## ZnAu2MgBa, (100) film, thickness ≈ 9 Å, Ag substituted for the outermost Au
WC results
electronic density of states near the Fermi level (within about 0.2 eV): 0.524 states/eV per atom

## Pd2SrP4 [I4/mmm, tetragonal], (100) slab, 10.3 Å thick film
DFT-LDA results
electronic density of states near the Fermi level (within about 0.2 eV): 0.181 states/eV per atom

## TcUC2 [Pnma, orthorhombic], (001) slab, 11.0 Å thick film
optPBE-vdW results
electronic density of states near the Fermi level (within about 0.2 eV): 1.503 states/eV per atom

## Y3Se2 [R-3m], (11-20) surface, 3.9 Å film
DFT (PBEsol) results
electronic density of states near the Fermi level (within about 0.2 eV): 1.413 states/eV per atom